Computed values

DFT (r2SCAN) gives PtNi2CuCo4 (P4mm) a total magnetic moment per atom of 1.2 Bohr magnetons per atom.
PBEsol+SOC predicts that Rb3FeH6 (Fm-3m) has a total magnetic moment per atom of 0.1 Bohr magnetons per atom.
PBE0 gives BaCoSeSO8 (Cm, #8) (parallel spins) a total magnetic moment per atom of 0.2 Bohr magnetons per atom.
DFT (PBEsol) gives Mn2Co21B6 (Fm-3m, #225) ((001) plane strained biaxially by +0.75%) a total magnetic moment per atom of 0.9 Bohr magnetons per atom.
hybrid DFT (HSE06) gives BaLaNiRuO6 (I-4) (remark: doubtful: the run may have ended in a false, metastable or unconverged electronic or spin state) a total magnetic moment per atom of 0.3 Bohr magnetons per atom.
Measurements on unstrained NbCo2Al (L2_1, Fm-3m) find a saturation moment per atom of 0.338 μB. hybrid DFT (HSE06) gives Heusler NbCo2Al (Fm-3m) (-1.5% uniaxial strain along [001]) a total magnetic moment per atom of 0.5 Bohr magnetons per atom.
vdW-DF2 predicts that MgFePd6 (Cmmm, #65) has a total magnetic moment per atom of 0.5 Bohr magnetons per atom.
hybrid DFT (HSE06) predicts that RhCo4Ga5 (P4/mmm, #123) (+0.5% [001] uniaxial strain) has a total magnetic moment per atom of 0.4 Bohr magnetons per atom.
DFT (PBEsol) predicts that Fe3Pd (Immm, #71) has a total magnetic moment per atom of 2.1 Bohr magnetons per atom.
mTASK gives CsFeF6 (R-3m) a total magnetic moment per atom of 0.4 Bohr magnetons per atom.
N12 gives Ti2RuNi2Pt5 (P4/mmm, #123) a total magnetic moment per atom of 0.0 Bohr magnetons per atom.
PBEsol+SOC predicts that Sr3HfMn2O9 (P-3m1, #164) has a total magnetic moment per atom of 0.0 Bohr magnetons per atom.
DFT (r2SCAN) predicts that LaCoSn (P4/nmm) has a total magnetic moment per atom of 0.6 Bohr magnetons per atom.
vdW-DF-cx predicts that Ba2LaRuO6 (R-3, #148) has a total magnetic moment per atom of 0.3 Bohr magnetons per atom.
DFT (r2SCAN) predicts that Ba3Mn2O3S4 (P63) has a total magnetic moment per atom of 0.5 Bohr magnetons per atom.
DFT (LDA) gives AuCuFe2O4 (P-6m2, #187) (+2.4% (0001) biaxial strain, out-of-plane dimension fixed) a total magnetic moment per atom of 1.0 Bohr magnetons per atom.
DFT (PBEsol) gives Cu2MnHfS4 (I-42m) (+2% biaxial strain in the (010) plane) a total magnetic moment per atom of 0.0 Bohr magnetons per atom.
DFT (LDA) predicts that Rb2CuVCl6 (P-3m1, #164) has a total magnetic moment per atom of 0.2 Bohr magnetons per atom.
DFT (LDA) predicts that NiGeO3 (R32) has a total magnetic moment per atom of 0.4 Bohr magnetons per atom.
r2SCAN+rVV10 predicts that MnGa4 (Im-3m, #229) (+3% shear, axes [110] and [001]) (remark: not the ground state) has a total magnetic moment per atom of 0.2 Bohr magnetons per atom.
optB86b-vdW predicts that C10H2CuF12O4 (P-1, #2) (pressurized to 4 GPa) has a total magnetic moment per atom of 0.0 Bohr magnetons per atom.
PBEsol+SOC gives CrPd3 (I4/mmm, #139) a total magnetic moment per atom of 0.7 Bohr magnetons per atom.
DFT (PBEsol) predicts that Fe7V6 (R-3m, #166) (remark: doubtful) has a total magnetic moment per atom of 0.3 Bohr magnetons per atom.
WC gives TaNi7 (C2/m, #12) a total magnetic moment per atom of 0.1 Bohr magnetons per atom.